DFT results

- amorphous In-Ga-Zn oxide (In:Ga:Zn = 5:1:3), O atom (bonded to 3 In and 1 Zn; to 2 In and 1 Zn without the defect; 3.39 Å from the defect) at interstitial H (charge -1; as a hydroxyl; nearest metals Ga at 2.4 Å, Ga at 2.6 Å, Zn at 2.6 Å, In at 2.7 Å and In at 2.8 Å): LAK on r²SCAN geometries (remark: such values missed their lab check; a learned potential made the glass; it may ionize in a larger cell; metals trap two of the electrons, and in HSE06 such forms are almost never as stable as charge +1; includes a lasting rearrangement of the glass) nuclear quadrupole coupling constant C_Q of ¹⁷O -2.24 MHz
- amorphous phase of In-Ga-Zn-O with 1:3:2 cation stoichiometry, O atom (bonded to 2 Ga and 1 Zn at 1.84 to 2.04 Å), defect-free, quenched sample 1: LAK on r²SCAN geometries (remark: such values missed their lab check; a learned potential made the glass) nuclear quadrupole coupling constant C_Q of ¹⁷O -5.00 MHz
- amorphous In-Ga-O with In:Ga = 2:1, O atom (bonded to 2 In and 1 Ga; 3.33 Å from the defect) (the lower in coupling of 2 such) at an O vacancy holding two H (charge +2; as one H on metal and a hydroxyl; the missing O was bonded to 3 In and 1 Ga; nearest metals In at 2.1 Å, Ga at 2.1 Å, In at 2.4 Å, In at 2.6 Å and In at 3.3 Å): r²SCAN (remark: such values missed their lab check; a learned potential made the glass) nuclear quadrupole coupling constant C_Q of ¹⁷O 2.94 MHz, η (EFG) 0.61
- reduced-density amorphous InGaZnO$_{4}$ (ρ = 4.75 g cm⁻³), O atom (bonded to 1 In, 1 Ga and 1 Zn; 2.73 Å from the defect) at interstitial H (charge +1; as a hydroxyl; nearest metals In at 2.6 Å, In at 2.6 Å, Zn at 2.8 Å, In at 2.8 Å and Zn at 3.0 Å): r²SCAN (remark: such values missed their lab check; a learned potential made the glass; the sign means little, as η is near 1) nuclear quadrupole coupling constant C_Q of ¹⁷O -4.35 MHz, η (EFG) 0.94
- amorphous In-Zn-O with In:Zn = 1:1, O atom (bonded to 3 In and 1 Zn at 1.90 to 2.58 Å), defect-free, quenched sample 3: r²SCAN with semicore states (remark: such values missed their lab check; a learned potential made the glass; the sign means little, as η is near 1) nuclear quadrupole coupling constant C_Q of ¹⁷O 2.81 MHz
- amorphous Ga-Zn oxide (Ga:Zn = 1:2), O atom (bonded to 4 Zn; 3.19 Å from the defect) at an O vacancy holding two H (charge +2; as one H on metal and a hydroxyl; the missing O was bonded to 1 Ga and 3 Zn; nearest metals Ga at 1.9 Å, Zn at 1.9 Å, Zn at 2.1 Å, Zn at 2.8 Å and Zn at 3.3 Å): HSE06 on r²SCAN geometries (remark: such values missed their lab check; a learned potential made the glass) nuclear quadrupole coupling constant C_Q of ¹⁷O 2.20 MHz
- amorphous phase of In-Ga-Zn-O with 2:1:1 cation stoichiometry, O atom (bonded to 3 In and 1 Ga at 1.89 to 2.45 Å), defect-free, quenched sample 6: LAK on r²SCAN geometries (remark: such values missed their lab check; a learned potential made the glass) nuclear quadrupole coupling constant C_Q of ¹⁷O 2.57 MHz
- amorphous phase of In-Ga-Zn-O with 1:3:6 cation stoichiometry, O atom (bonded to 1 Ga and 3 Zn; 2.38 Å from the defect) at an O vacancy (charge +2; the missing O was bonded to 1 Ga and 3 Zn; nearest metals Zn at 2.1 Å, Zn at 2.4 Å, Ga at 2.5 Å, Ga at 2.9 Å and Zn at 3.2 Å): r²SCAN (remark: such values missed their lab check; a learned potential made the glass; the structure isn't a minimum in HSE06; includes a lasting rearrangement of the glass) nuclear quadrupole coupling constant C_Q of ¹⁷O 2.14 MHz, η (EFG) 0.81
- non-crystalline Ga$_{2}$O$_{3}$, O atom (bonded to 3 Ga; to 4 Ga without the defect; 3.52 Å from the defect) at interstitial H (charge -1; as a hydroxyl; nearest metals Ga at 2.0 Å, Ga at 2.5 Å, Ga at 2.5 Å, Ga at 3.1 Å and Ga at 3.7 Å): LAK on r²SCAN geometries (remark: such values missed their lab check; a learned potential made the glass; metals trap two of the electrons, and in HSE06 such forms are almost never as stable as charge +1) nuclear quadrupole coupling constant C_Q of ¹⁷O 3.74 MHz
- amorphous phase of In-Ga-Zn-O with 5:1:6 cation stoichiometry, O atom (bonded to 3 In and 1 Zn; to 2 In and 2 Zn without the defect; 3.80 Å from the defect) at interstitial H (charge -1; as a hydroxyl; nearest metals Zn at 2.4 Å, In at 2.6 Å, In at 2.8 Å, In at 2.9 Å and In at 3.1 Å): r²SCAN (remark: such values missed their lab check; a learned potential made the glass; metals trap two of the electrons, and in HSE06 such forms are almost never as stable as charge +1; includes a lasting rearrangement of the glass) nuclear quadrupole coupling constant C_Q of ¹⁷O 3.41 MHz, η (EFG) 0.39
- amorphous phase of In-Ga-Zn-O with 3:1:1 cation stoichiometry, O atom (bonded to 2 In, 1 Ga and 1 Zn; 3.28 Å from the defect) at interstitial H (charge -1; as H on metal; nearest metals Zn at 1.7 Å, In at 1.9 Å, In at 3.0 Å, In at 3.3 Å and Ga at 3.4 Å): LAK on r²SCAN geometries (remark: such values missed their lab check; a learned potential made the glass; usually not the lowest form at this charge) nuclear quadrupole coupling constant C_Q of ¹⁷O -2.10 MHz
- amorphous phase of In-Ga-Zn-O with 2:2:1 cation stoichiometry, O atom (bonded to 4 In; 2.60 Å from the defect) at interstitial H (charge -1; as a hydroxyl; nearest metals Ga at 2.3 Å, In at 2.6 Å, In at 2.7 Å, Ga at 2.7 Å and In at 2.9 Å): r²SCAN (remark: such values missed their lab check; a learned potential made the glass; the structure isn't a minimum in HSE06; metals trap two of the electrons, and in HSE06 such forms are almost never as stable as charge +1) nuclear quadrupole coupling constant C_Q of ¹⁷O 1.58 MHz, η (EFG) 0.32
- amorphous In-Ga-Zn oxide (In:Ga:Zn = 4:2:3), O atom (bonded to 3 In; 3.15 Å from the defect) at an O vacancy holding one H (charge -1; as H on metal; the missing O was bonded to 2 In and 1 Zn; nearest metals In at 1.7 Å, In at 2.1 Å, Zn at 2.1 Å, In at 3.4 Å and In at 3.5 Å): r²SCAN (remark: such values missed their lab check; a learned potential made the glass; metals trap two of the electrons, and in HSE06 such forms are almost never as stable as charge +1; the sign means little, as η is near 1) nuclear quadrupole coupling constant C_Q of ¹⁷O 3.34 MHz, η (EFG) 0.97
- amorphous In-Ga-Zn oxide (In:Ga:Zn = 2:1:2), O atom (bonded to 1 In, 1 Ga and 1 Zn; 2.77 Å from the defect) at interstitial H (charge -1; as a hydroxyl; nearest metals Zn at 2.3 Å, In at 2.5 Å, Zn at 2.5 Å, In at 2.6 Å and Ga at 2.7 Å): LAK on r²SCAN geometries (remark: such values missed their lab check; a learned potential made the glass; it may ionize in a larger cell; metals trap two of the electrons, and in HSE06 such forms are almost never as stable as charge +1; includes a lasting rearrangement of the glass) nuclear quadrupole coupling constant C_Q of ¹⁷O 5.04 MHz
- amorphous In2O3, O atom (bonded to 4 In at 2.09 to 2.32 Å) (the higher in coupling of 2 such), defect-free, quenched sample 2: HSE06 on r²SCAN geometries (remark: such values missed their lab check; a learned potential made the glass) nuclear quadrupole coupling constant C_Q of ¹⁷O -2.06 MHz
- amorphous In-Ga-Zn oxide (In:Ga:Zn = 2:1:3), O atom (bonded to 2 In and 2 Zn; 2.65 Å from the defect) at an O vacancy (charge +2; the missing O was bonded to 1 In, 1 Ga and 2 Zn; nearest metals Zn at 2.1 Å, Zn at 2.2 Å, In at 2.4 Å, Ga at 2.5 Å and In at 3.0 Å): LAK on r²SCAN geometries (remark: such values missed their lab check; a learned potential made the glass) nuclear quadrupole coupling constant C_Q of ¹⁷O 1.10 MHz